First-principles data

compound; system; theory; remark; result
α-cristobalite SiO2(101) slab with 4.9 single Si–OH groups per square nanometer of surface; "reaction O-WF5* + tBuOH → O-WF4(OtBu)* + HF (co-reactant's ligand exchange; following O-H* + WF6 → O-WF5* + HF; the grafted W is bonded to one O of the surface), slab area 1.63 nm² per cell"; transition-state theory on r2SCAN+rVV10; "this method missed its lab check on barriers; a higher saddle may lie on the way"; "log10 of the rate constant (s⁻¹) for reaction from the adsorbed state at 100 °C -0.9; log10 of the rate constant (s⁻¹) for reaction from the adsorbed state at 200 °C 1.8; log10 of the rate constant (s⁻¹) for reaction from the adsorbed state at 300 °C 3.6; log10 of the rate constant (s⁻¹) for reaction from the adsorbed state at 400 °C 4.8"
otherwise adsorbate-free Si(001)-2×1 at −1.5% in-plane strain; "reaction SiH3* → SiH2* + H* (decomposition of an adsorbed fragment; the group's H moves to a surface Si atom that is three or more bonds from its site, and its Si atom bonds to a surface Si atom that is two bonds from its site) at the two atoms of one dimer (Si-SiH3 and Si-H), periodic surface cell, 2.29 nm²"; transition-state theory on rev-vdW-DF2//r2SCAN+rVV10; "r2SCAN+rVV10 missed its lab check on barriers; a bare dimer is flat rather than buckled in some state; a spin crossing wasn't calculated; its electronic state is in doubt"; "log k (base 10, s⁻¹), 400 °C 3.7; log k (base 10, s⁻¹), 600 °C 5.7; log k (base 10, s⁻¹), 800 °C 7.0; log k (base 10, s⁻¹), 1000 °C 7.9"
hydroxylated monoclinic ZrO2(-111), with 4.5 bridging OH per nm²; "reaction O-Zr(OtBu)3* + H2O → O-Zr(OH)(OtBu)2* + tBuOH (co-reactant's ligand exchange; following O-H* + Zr(OtBu)4 → O-Zr(OtBu)3* + tBuOH; the grafted Zr is bonded to two O of the surface), 1.33 nm² cell"; transition-state theory on rev-vdW-DF2//r2SCAN+rVV10; "r2SCAN+rVV10 missed its lab check on barriers; a higher saddle may lie on the way; the barrier may be largely the molecule's release from another site"; log10 of the rate constant (s⁻¹) for reaction from the adsorbed state at 400 °C 6.0
clean Ge(100)-p(2×2) with buckled dimers; reaction ZrCl4 → ZrCl3* + Cl* (dissociative adsorption), periodic surface cell, 1.28 nm²; transition-state theory on r2SCAN+rVV10; this method missed its lab check on barriers; "log10 of the rate constant in s⁻¹ from the adsorbed state at 100 °C 10.3; log10 of the rate constant in s⁻¹ from the adsorbed state at 200 °C 10.8; log10 of the rate constant in s⁻¹ from the adsorbed state at 300 °C 11.1; log10 of the rate constant in s⁻¹ from the adsorbed state at 400 °C 11.4"
(0001) surface of β-Si3N4 covered with NH2 (6.0 nm⁻²) and NH (6.0 nm⁻²); "reaction N-SiH(NMe2)2* + NH3 + NH3 → N-SiH(NH2)(NMe2)* + HNMe2 + NH3 (co-reactant's ligand exchange; following N-H* + SiH(NMe2)3 → N-SiH(NMe2)2* + HNMe2; the grafted Si is bonded to one NH of the surface), slab area 1.50 nm² per cell"; transition-state theory on r2SCAN+rVV10; this method missed its lab check on barriers; "log10 of the rate constant (s⁻¹) for reaction from the adsorbed state at 100 °C -10.3; log10 of the rate constant (s⁻¹) for reaction from the adsorbed state at 200 °C -6.2; log10 of the rate constant (s⁻¹) for reaction from the adsorbed state at 300 °C -3.6; log10 of the rate constant (s⁻¹) for reaction from the adsorbed state at 400 °C -1.8"
adsorbate-free GaAs(110); reaction H2O → OH* + H* (dissociative adsorption), periodic surface cell, 1.35 nm²; transition-state theory on ωB97M-V//r2SCAN+rVV10; r2SCAN+rVV10 missed its lab check on barriers; log10 of the rate constant in s⁻¹ from the adsorbed state at 400 °C 1.5
otherwise bare Si0.5Ge0.5(001)-2×1 surface, biaxially strained by −2.0% to match the in-plane lattice of Si; "reaction SH* → S* + H* (decomposition of an adsorbed fragment; the group's H moves to a surface Si atom that is two bonds from its site) at the two atoms of one dimer (Si-SH and Si-H), periodic surface cell, 2.36 nm²"; transition-state theory on rev-vdW-DF2//r2SCAN+rVV10; "r2SCAN+rVV10 missed its lab check on barriers; one random arrangement of the alloy; the reference surface relaxed to a lower form"; "log k (base 10, s⁻¹), 400 °C 8.6; log k (base 10, s⁻¹), 600 °C 9.5; log k (base 10, s⁻¹), 800 °C 10.0; log k (base 10, s⁻¹), 1000 °C 10.4"